Simulation summary

amorphous SiO2 film surface with an areal OH density of 4.1/nm², imidazole adsorbed, 1.45 nm² cell by optB88-vdW//r²SCAN+rVV10 (remark: not checked against measurements; one patch of a glass that a learned potential made; the slab has a lower form) => molecular adsorption energy, E(surface + molecule) − E(surface) − E(molecule) -1.43 eV
amorphous HfO2 film surface with an areal OH density of 6.7/nm², tetrakis(dimethylamido)hafnium adsorbed on a full inhibitor layer of methanethiol (bound by MeSH + OH* → CH3S* + H2O; 3.3 per nm²), 1.19 nm² cell by optB88-vdW//r²SCAN+rVV10 (remark: not checked against measurements; one patch of a glass that a learned potential made) => molecular adsorption energy, E(surface + molecule) − E(surface) − E(molecule) -1.29 eV
bare Ru(0001), tetrakis(ethylmethylamido)hafnium adsorbed on a full inhibitor layer of aniline (bound by aniline → C6H6N* + ½ H2; 1.9 per nm²), less one molecule per cell,, 1.57 nm² cell by optB88-vdW//r²SCAN+rVV10 (remark: not checked against measurements) => molecular adsorption energy, E(surface + molecule) − E(surface) − E(molecule) -2.41 eV
clean Mo(110), triethylaluminium adsorbed on a full inhibitor layer of (dimethylamino)trimethylsilane (bound by SiMe3(NMe2) → SiC5H14N* + ½ H2; 2.0 per nm²), 1.54 nm² cell by rev-vdW-DF2//r²SCAN+rVV10 (remark: not checked against measurements; the inhibitors move aside, over an unknown barrier) => molecular adsorption energy, E(surface + molecule) − E(surface) − E(molecule) -1.13 eV
amorphous Si3N4 film surface with NH2 and NH site densities of 4.3 and 4.3 nm⁻², respectively, RuO4 adsorbed on a full inhibitor layer of butylamine (bound by BuNH2 → C4H11N*; 1.7 per nm²), 1.16 nm² cell by HSE06-D3(BJ)//r²SCAN+rVV10 (remark: not checked against measurements; one patch of a glass that a learned potential made; the adsorbed precursor is ionized, so this holds only at about one per cell; the slab has a lower form) => molecular adsorption energy, E(surface + molecule) − E(surface) − E(molecule) -1.08 eV
bare TiN(100), hexanethiol adsorbed, 1.16 nm² cell by rev-vdW-DF2//r²SCAN+rVV10 (remark: not checked against measurements; crowded by its periodic images) => molecular adsorption energy, E(surface + molecule) − E(surface) − E(molecule) -1.12 eV
clean W(110), HfCl4 adsorbed on a full inhibitor layer of butanethiol (bound by BuSH → C4H9* + S* + ½ H2; 2.7 per nm²), less one molecule per cell,, 1.48 nm² cell by rev-vdW-DF2//r²SCAN+rVV10 (remark: not checked against measurements) => molecular adsorption energy, E(surface + molecule) − E(surface) − E(molecule) -1.88 eV
amorphous Ta2O5 film surface with an areal OH density of 4.7/nm², HfCl4 adsorbed on a full inhibitor layer of aniline (bound by aniline + OH* → C6H6N* + H2O; 3.9 per nm²), less one molecule per cell,, 1.27 nm² cell by optB88-vdW//r²SCAN+rVV10 (remark: not checked against measurements; one patch of a glass that a learned potential made; the slab has a lower form) => molecular adsorption energy, E(surface + molecule) − E(surface) − E(molecule) -1.13 eV